First-principles data

crystal	symmetry	system	theory	remark	result
Si<sub>28</sub>B<sub>6</sub>P<sub>4</sub>O<sub>75</sub> glass (a borophosphosilicate with Si, B and P in the atomic proportions 14:3:2)	-	reaction B-O + HCl → B-Cl + H-O of one molecule with one B-O bond, attack on B with 3 O ligands, at one bond of length 1.37 Å selected for a low TS, leaving O attached to 1 B and 1 Si at 127° relative to the bond	PBE0-D3(BJ) on r²SCAN+rVV10 geometries	the glass is a bond-switching model; the attacked bond doesn't fully break	calculated transition-state band gap at Γ 7.28 eV; calculated product-state energy gap of the cell at the Gamma point 7.30 eV
WSi<sub>2</sub> (tungsten disilicide)	I4/mmm	C11b structure, equibiaxial tension in the (110) plane, out-of-plane stress relaxed	DFT-r2SCAN	-	ε<sub>zz</sub> at ε<sub>xx</sub> = ε<sub>yy</sub> = 0.8% -0.3 %; ε<sub>zz</sub> at ε<sub>xx</sub> = ε<sub>yy</sub> = 2% -0.6 %; ε<sub>zz</sub> at ε<sub>xx</sub> = ε<sub>yy</sub> = 4% -1.3 %; ε<sub>zz</sub> at ε<sub>xx</sub> = ε<sub>yy</sub> = 6% -1.9 %; ε<sub>zz</sub> at ε<sub>xx</sub> = ε<sub>yy</sub> = 8% -2.5 %
amorphous SiO<sub>2</sub> with an OH coverage of 4.1 nm⁻²	-	etch step (*O)3Si(OH) + H2O(g) → (*O)2Si(OH)2 + *OH (H2O breaking the Si-O back bond), initial Si site coordination: 4 O at 1.59/1.61/1.64/1.65 Å, A<sub>cell</sub> = 1.45 nm²	ωB97M-V//r²SCAN+rVV10	not checked against measurements; one patch of a glass that a learned potential made; one site of one small amorphous model; the surface is metastable, as it has a lower form	adsorption energy of the reactant in the initial state, negative when bound -0.67 eV; reaction energy relative to the separated reactants -1.06 eV; best-site reaction energy, ΔE<sub>r</sub>, with the separated reactants as the zero of energy -1.23 eV
an isolated pair of neutral Kr and Zr atoms	-	lowest electronic state found, the interaction energy over the bare nuclei's repulsion	scalar-relativistic r²SCAN	not checked against measurements	screening function χ at an internuclear separation of 0.7 Å 0.0239; screening function χ at an internuclear separation of 0.8 Å 0.0172; screening function χ at an internuclear separation of 0.9 Å 0.0127
the reaction SiCl2OC(CH3)(CHC(CH3)(O))* → SiClOC(CH3)(CHC(CH3)(O))* + Cl* on Ni/Si-terminated NiSi(111)	-	-	rev-vdW-DF2	this method missed its lab check; the surface itself rearranges	transition-state energy relative to the adsorbed reactant 0.66 eV
Si(110) slab with H atoms on the remaining surface sites	-	band of the Si-H stretch of SiH bonded to three Si (4 modes per cell) at the reacting site after the step SiHCl3(g) → SiCl3* + H* (at two bonded surface atoms (bare Si and bare Si)), A<sub>cell</sub> = 1.3 nm²	r²SCAN+rVV10	not checked against measurements; this method's intensities are noisy on Si and Ge, and weak ones by twofold or more; the product may have lower forms	IR intensity per cell with the field normal to the surface 19 km/mol
β-Si<sub>3</sub>N<sub>4</sub>(0001) slab covered with 6.0 F/nm² and 6.0 NH/nm²	-	etch step (*N)2SiF2 + HF(g) → (*N)SiF3 + *NH (HF breaking the Si-N back bond; once the site has reacted with 1 HF; the site also has a dative bond to *NH2), 1.50 nm² slab model	r²SCAN+rVV10	one edge is a state of the slab's back	HOMO level of the slab before the etch step (E<sub>vac</sub> = 0) -6.47 eV; lowest unoccupied level of the slab relative to the vacuum level before reaction -1.85 eV
InP(110) slab, initially bare, with Cl surface coverage of 16.3 atoms per square nanometre	-	A = 1.47 nm² per surface cell	r²SCAN+rVV10	a rebuilt layer, which a real surface needn't reach; this method missed its lab check on level shifts	shift of the vacuum level from the unmodified surface, relative to the potential deep in the slab 1.47 eV
oxidative attack of aqueous HO<sub>2</sub>⁻ on the Ge–Si bond of the Ge(SiH<sub>3</sub>)(OH)<sub>2</sub>–SiH<sub>3</sub> cluster model of SiGe	-	1 further explicit water, etchant at 1 mol/L, multistep oxidation	LC-ωPBE-D3(BJ)/SMD//B3LYP-D4	this method missed its lab check; no saddle was found, so a constrained structure stands in for it; with so few waters the separated reactants lie too high, so the etchant seems too reactive	relative free energy of TS2 at 25 °C (Ge-Si cleavage, separated reactants taken as zero) 19.9 kJ mol⁻¹
gas-phase dissociation AlH2(NMe3)⁺ → AlH2⁺ + NMe3	-	-	ωB97M-V//ωB97X-D3(BJ)	not checked against measurements	E<sub>diss</sub> at 0 K 3.03 eV
tetragonal SrTiO3	I4/mcm	vacancy of O, charge +2, on the O site with 2 Ti at 1.96 Å and 4 Sr at 2.76 Å	DFT-r2SCAN	such values missed their lab check	O 1s core-electron binding energy shift ΔCEBE referenced to defect-free bulk (initial-state model, mean of 8 atoms at a distance of 2.6 Å from the defect centre) 0.13 eV; O 1s core-electron binding energy shift ΔCEBE referenced to defect-free bulk (initial-state model, mean of 2 atoms at a distance of 3.9 Å from the defect centre) 0.73 eV; defect-induced change in the 1s binding energy of one oxygen atom 5.4 Å from the center of the defect (initial-state model, relative to the perfect crystal) 0.20 eV; defect-induced change in the 1s binding energy of one oxygen atom 5.5 Å from the center of the defect (initial-state model, relative to the perfect crystal) 0.19 eV
gaseous Mo(MeCp)2⁺	-	quartet, cation of: bis(methylcyclopentadienyl)molybdenum	ωB97X-D3(BJ)	-	Mo Hirshfeld charge 0.60 e; Hirshfeld charge on each methylcyclopentadienyl ligand 0.20 e; Mo Hirshfeld spin population 2.59; Hirshfeld spin population on each methylcyclopentadienyl ligand 0.21
AlF<sub>3</sub> (amorphous)	-	ligand transfer F* + Hhfac → hfac* + HF, which hands hfac to a top Al atom (originally bonded to 5 F), A = 1.39 nm² per surface cell	r²SCAN+rVV10	this method missed its lab check on barriers; a higher saddle may lie on the way; a lower path may exist; one site of one small amorphous model; the barrier may be largely the molecule's release from another site	activation barrier relative to the adsorbed state 1.68 eV; transition state energy with respect to the separated reactants -0.13 eV; activation energy of the reverse reaction, measured from the adsorbed products 0.07 eV
the gas-phase reaction ZnMe(CF3) → ZnMe + CF3	-	-	PBE0-D3(BJ)	-	Zn-C internuclear distance to the outgoing ligand in the undissociated reactant 1.982 Å; overall Wiberg-Mayer bond order between the leaving ligand and the rest of the complex 0.46; relaxed force constant of the bond that breaks 203 N/m; Σq_Bader over the atoms of the leaving ligand, reactant state -0.52 e; electronic dissociation energy with fragments kept at their geometries in the reactant 332 kJ mol⁻¹
gaseous Si(OH)3(OMe)	-	name: trihydroxy(methoxy)silane	ωB97X-D3(BJ)	-	zero-point vibrational energy 2.367 eV
Ag in place of one Ta atom in the top plane of the Ta(110) surface	-	-	BEEF-vdW on rescaled rev-vdW-DF2 geometries	the same calculation in rev-vdW-DF2 missed its lab check on pure metals	substitutional formation energy E<sub>form</sub> (Ag supplied by solid silver, Ta removed to solid tantalum) 0.03 eV; E<sub>seg</sub> (vs. equivalent site 4.6 Å deep, negative when this site is preferred) -0.88 eV
kotulskite (PdTe)	P63/mmc	r2SCAN structure	r²SCAN with spin–orbit coupling	-	G/A (ballistic) across (0001) 0.823 ×10¹⁵ S/m²; G/A (ballistic) across (10-10) 0.557 ×10¹⁵ S/m²; G/A (ballistic) across (11-20) 0.581 ×10¹⁵ S/m²; G/A (ballistic) across (10-11) 0.620 ×10¹⁵ S/m²
unsupported (-101) nanosheet comprising 8 cationic layers of m-ZrO<sub>2</sub> (P21/c)	-	1 O replaced by 2 F apiece on each surface per 35 Å² cell	one-shot HSE06 on r²SCAN+rVV10 orbitals and geometries	this method missed its lab check; the k-mesh can miss a band edge	average bulk-referenced IP of the two surfaces 9.34 eV
a Si dangling bond (backed by one Ge, one O and one Si) with added F near the interface of HfO2/SiO2 on Si0.5Ge0.5(001) strained to Si	-	0.4 Å into the Si0.5Ge0.5 from interface 4, the lower (001) face of Si0.5Ge0.5 against SiO2	DFT-r2SCAN	one site in one model; the site was built around H, so may be tight; a lower structure may be missing; not checked against measurements	detachment energy of fluorine as a free atom, with the charge state staying at 0 6.36 eV; energy released on binding a free F atom when E<sub>F</sub> lies at the top of the Si<sub>0.5</sub>Ge<sub>0.5</sub> valence band 6.36 eV; F binding energy E<sub>b</sub> (free-atom reference, positive if bound, E<sub>F</sub> at Si<sub>0.5</sub>Ge<sub>0.5</sub> midgap) 6.36 eV; binding energy relative to an isolated F atom with the Fermi level at the conduction band minimum of Si<sub>0.5</sub>Ge<sub>0.5</sub> (positive = bound) 6.25 eV
the reaction MoF5(g) + 5/3 SiH3CH3(g) → Mo(s) + 5/3 SiF3CH3(g) + 5/2 H2(g)	-	-	rev-vdW-DF2	this method missed its lab check, putting depositions too far uphill	reaction energy (electronic) -6.23 eV; reaction Gibbs energy at 200 °C with all gaseous species at partial pressures of 1 bar -6.77 eV; reaction Gibbs energy at 300 °C with all gaseous species at partial pressures of 1 bar -6.87 eV; reaction Gibbs energy at 400 °C with all gaseous species at partial pressures of 1 bar -6.98 eV
SiH<sub>2</sub>OCH(CH<sub>2</sub>N(CH<sub>3</sub>)<sub>2</sub>)(CH<sub>3</sub>)* → dmap* + SiH<sub>2</sub>* on Ni-terminated δ-Ni<sub>2</sub>Si(100) (b < a < c)	-	dmap: 1-dimethylamino-2-propoxide	harmonic transition-state theory on rev-vdW-DF2	this method missed its lab check on barriers; a much lower path may exist	log10 of the forward rate constant in s⁻¹ at 200 °C 1.2; log10 of the forward rate constant in s⁻¹ at 300 °C 3.2; log10 of the forward rate constant in s⁻¹ at 400 °C 4.6; log10 of the reverse rate constant in s⁻¹ at 300 °C, per site at unit coverages 6.8
gas-phase reaction As(NEt2)3 + NH3 → As(NH2)(NEt2)2 + HNEt2	-	-	transition-state theory on PBE0-D3(BJ)	not checked against measurements; the barrier from the reactants' complex may be much higher	log10(k′/s⁻¹), with k′ the pseudo-first-order rate constant at 100 Pa co-reactant and 200 °C -12.4; log10(k′/s⁻¹), with k′ the pseudo-first-order rate constant at 100 Pa co-reactant and 300 °C -9.9; log10(k′/s⁻¹), with k′ the pseudo-first-order rate constant at 100 Pa co-reactant and 400 °C -8.1
PF3⁻ loss from IrCl(PF3)2⁻ to form IrCl(PF3) in the gas phase	-	-	ωB97M-V//ωB97X-D3(BJ)	not checked against measurements; includes a large, rough spin-orbit shift	E<sub>diss</sub> at 0 K 5.10 eV
gas-phase dissociative electron attachment e⁻ + Me-amd → CH3NCCH3⁻ + NMe	-	parent molecule: the neutral radical of the N,N'-dimethylacetamidinato ligand	r²SCAN-D4//ωB97X-D3(BJ)	not checked against measurements	0 K thermochemical limit for the reaction 2.91 eV